We ran B2GP-PLYP-D3(BJ)//ωB97X-D3(BJ) on gaseous Cu(OH)(iPr-amd)⁺ (triplet, cation of: (N,N'-diisopropylacetamidinato)(hydroxo)copper) (remark: the singlet is spin-contaminated, so the true gap is probably about twice this) and found that its singlet energy relative to the triplet (without ZPE) is 0.11 eV. We ran DFT (r2SCAN) on an O vacancy holding one H (charge +1) in amorphous InGaZnO4 of low density (5.24 g/cm³) (remark: not checked against measurements; a learned potential made the glass; with the core hole its sign may differ; some sites aren't minima in HSE06; some sites include a lasting rearrangement of the glass) and found that its initial-state O 1s ΔBE scatter (1σ) among 24 sites, each averaged over O within 4 Å of the defect, relative to the same atoms without the defect is 0.13 eV. We ran hybrid DFT (HSE06) on interstitial K in α-quartz SiO2 (space group P3221) (charge 0, spin 1/2, about C1 symmetry, nucleus: O with 2 Si at 1.61 to 1.74 Å and 1 K at 2.40 Å, 1.74 Å from the atom with the most spin) (remark: this charge is never the stable one) and found that its principal component of A(¹⁷O) with the smallest absolute value is -31.2 MHz, its intermediate-magnitude principal value of the ¹⁷O hyperfine tensor is -31.4 MHz, its oxygen-17 hyperfine interaction tensor eigenvalue farthest from zero is -39.0 MHz and its core-polarisation term of the isotropic ¹⁷O HFCC is 1.20 MHz. When an O vacancy with added 2 F near the interface of amorphous La2O3 on amorphous HfO2 (0.5 Å into the amorphous HfO2 from interface 1) is calculated with hybrid DFT (HSE06) (remark: one site in one model; a metastable level; includes a wider rearrangement of the stack; involves a charge at which the stack's own anions bond to each other; its depth differs with its charge; this method missed its lab check), the E_t − E_v (+2/+1), a-La₂O₃ is 2.20 eV. When a C atom (in CH3; bonded to 3 H, and to Zn of the surface) of the adsorbed product of the step AlMe3 → AlMe2* + Me* on clean wurtzite ZnO(101̄0) (θ = 0.75 nm⁻²) is calculated with PBEsol ΔSCF on r2SCAN+rVV10 geometries (remark: not checked against measurements; the product may have lower forms), the C 1s core-level shift (CLS) referenced to C coordinated by 3 H and Al in the free AlMe3 molecule is -1.52 eV. We ran r2SCAN+rVV10 on rescaled rev-vdW-DF2 geometries on subsurface interstitial S under the Co/Si-terminated CoSi2(110) surface (1.2 S atoms/nm², most stable site 2.15 to 4.3 Å deep) (remark: the same calculation in rev-vdW-DF2 missed its lab check on pure metals; a host atom moved far off its site) and found that its sulfur absorption energy from H₂S gas with release of H₂ gas (positive = endothermic) is 3.84 eV and its ΔE relative to on-surface S is 5.18 eV. We ran DD-PBE0 on HSE06 geometries on Cr_{Si} in sinoite (disilicon dinitride oxide) (charge -1, spin 3/2, about C1 symmetry, nucleus: Si with 1 O at 1.62 Å and 3 N at 1.66 to 1.74 Å, 3.02 Å from the atom with the most spin) (remark: the isotropic part lacks core polarization) and found that its isotropic part of the ²⁹Si hyperfine tensor is -6.25 MHz and its anisotropic ²⁹Si hyperfine constant b (A∥ = a + 2b) is -0.61 MHz. When a Zn atom (bonded to 3 O and 1 H; to 4 O without the defect; 1.91 Å from the defect) at an O vacancy holding one H (charge +1; as H on metal; the missing O was bonded to 2 Ga and 1 Zn; nearest metals Ga at 2.1 Å, Zn at 2.3 Å, Ga at 2.4 Å, Ga at 3.0 Å and Zn at 3.2 Å) in non-crystalline Ga-Zn oxide of metal composition Ga:Zn = 1:2 is calculated with DFT (r2SCAN) (remark: such values missed their lab check; a learned potential made the glass; includes a lasting rearrangement of the glass; the sign means little, as η is near 1), the zinc-67 quadrupolar coupling C_Q is -34.2 MHz and the EFG asymmetry parameter η is 0.93. We ran DD-RSH-CAM on Ag_{B} in Al₇BN₈ (space group Cm, no. 8) (ordered phase of the alloy) and found that its ZPL (e⁻ capture at q = -1) is 3.51 eV, its Franck-Condon shift d_FC for capture of an electron by a center of charge -1 is 0.66 eV, its mean energy of the phonons coupled to electron capture by a center of charge -1 is 79 meV, its Huang–Rhys factor (lower bound) for electron capture in the -1 charge state is 8.4, its classical activation energy for non-radiative electron capture by a centre of charge -1 is 3.08 eV and its emission peak energy for radiative electron capture in charge state -1 is 2.85 eV. When the reaction HfCp2* + H* → Hf(Cp)* + CpH* on Si-terminated HfSi(210) (axes b < c < a) is calculated with r2SCAN+rVV10//rev-vdW-DF2 (remark: the same calculation in rev-vdW-DF2 missed its lab check; the saddle is only one stage's, and another may be higher; a lower path, on which other bonds change too, may exist; DFT didn't follow the whole path), the activation barrier from reactants adsorbed at infinite separation is 1.49 eV. When the gas-phase protolysis IrF6 + PH3 → Ir(PH2)F5 + HF is calculated with ωB97X-D3(BJ), the transition-state entropy at 298 K and 1 bar (relative to the separated reactants, quartet path, step 1 of 2) is -96.9 J/(mol K) and the zero-point contribution to the transition-state enthalpy (relative to the separated reactants, quartet path, step 1 of 2) is -0.6 kJ/mol. When the gas-phase ion-pair formation e⁻ + Fe(chd)(CO)3 → Fe(CO)3⁻ + chd⁺ + e⁻ (chd: 1,3-cyclohexadiene) is calculated with B2GP-PLYP-D3(BJ)//ωB97X-D3(BJ) (remark: not checked against measurements; the double hybrid and the other functionals disagree; a ground state's spin is unsure; spin-contaminated), the thermodynamic energy threshold E_thr at 0 K is 10.35 eV. When the band of the Ge-B stretch of BH2 bonded to two Ge (the lower in wavenumber of 2 such; one mode per cell) at the reacting site after the step BH3(g) → BH2* + H* (at the two atoms of one dimer (bare Ge and bare Ge)) on bare Ge(001)-2×1 (in-plane cell area of 2.6 nm²) is calculated with rev-vdW-DF2 (remark: other bonds also changed, which the equation doesn't show; the product may have lower forms), the average length of the stretching bonds is 2.167 angstrom. We ran r2SCAN+rVV10 on initially unpassivated aluminum (100) surface with iodine adsorbed to an areal density of 6.3 atoms/nm² (surface area of 1.27 nm² per cell) (remark: a rebuilt layer, which a real surface needn't reach) and found that its mean net atomic charge (Bader) before modification, surface Al that gains 1 added I neighbours is 0.00 e, its post-modification mean Bader charge of surface Al bound to 1 added I is 0.39 e, its avg. Al-Al back bond length, surface before modification, intact bonds, surface Al with 1 added I is 2.842 angstrom and its mean bond distance from surface Al carrying 1 added I to its back-bonded Al neighbours, intact bonds, after modification is 2.879 angstrom. When Al_{Zr}–Hᵢ in monoclinic zirconia (space group P2₁/c, no. 14) (charge -1, spin 1/2, about C1 symmetry, nucleus: Zr with 7 O at 2.07 to 2.32 Å, 3.32 Å from the atom with the most spin) is calculated with PBEsol on HSE06 geometries (remark: this charge is never the stable one), the net spin within the atom's Voronoi cell is 0.076 electrons. When an O atom (bonded to 4 In; 2.75 Å from the defect) at interstitial H (charge -1; as a hydroxyl; nearest metals Zn at 2.5 Å, In at 2.5 Å, In at 2.7 Å, In at 2.8 Å and In at 3.0 Å) in amorphous phase of In-Ga-Zn-O with 4:1:1 cation stoichiometry is calculated with DFT (r2SCAN) (remark: not checked against measurements; a learned potential made the glass; metals trap two of the electrons, and in HSE06 such forms are almost never as stable as charge +1; includes a lasting rearrangement of the glass; without the cell's charged background, about 0.2 eV higher per unit of positive charge; with the core hole its sign may differ), the initial-state ΔBE(O 1s) vs. the O mean in the defect-free film is 0.05 eV and the initial-state ΔBE(O 1s) vs. the same atom without the defect is -0.30 eV.